First-principles data

Compound  Symmetry  Case  Method  Remark  Surface formation energy [J m⁻²]
IrNbSr(100) surface  P4/nmm, tetragonal  film 6.8 angstroms in thickness  r2SCAN+D3(BJ)  -  1.6
AlYSi(10-10) surface  P-62m, hexagonal  film 18.1 angstroms in thickness  DFT-HSE06  doubtful: it includes the strain energy of another functional's geometry  1.2
Ni5ZrB2(100) surface  Immm, orthorhombic  film 8.4 angstroms in thickness  vdW-DF3-opt2  doubtful: it includes the strain energy of another functional's geometry  2.7
BaRh2In  R-3m  (11-20) surface, 11.5 Å film  r2SCAN+SOC  doubtful: it includes the strain energy of another functional's geometry  1.0
Ba3SiO  Pnma  (001) surface, 7.4 Å film  SG4  doubtful: it includes the strain energy of another functional's geometry  0.4
Cu3Ag7(110) surface  P4/mmm, tetragonal  film 6.0 angstroms in thickness  DFT-r2SCAN  -  1.1
Cu6Au5Pt(001) surface  Immm, orthorhombic  film 17.7 angstroms in thickness  DFT-PBEsol  -  1.5
TiMn2Se4(010) surface  Cm, monoclinic  film 8.7 angstroms in thickness  r2SCAN+rVV10  doubtful: it includes the strain energy of another functional's geometry  0.6
KNaGe2As2  P3m1  (11-20) surface, 7.6 Å film  PBEsol+D3(BJ)  doubtful: it includes the strain energy of another functional's geometry  0.7
Bi5Y6Te(010) surface  C2/m, monoclinic  film 19.8 angstroms in thickness  HISS  doubtful: it includes the strain energy of another functional's geometry  1.1
Fe4YAs2(100) surface  P4_2/mnm, tetragonal  film 7.1 angstroms in thickness  MACE-MPA-0 (machine-learned potential)  -  1.4
Al3Ni2Pd(110) surface  P4/mmm, tetragonal  film 10.3 angstroms in thickness  DFT-r2SCAN  -  1.6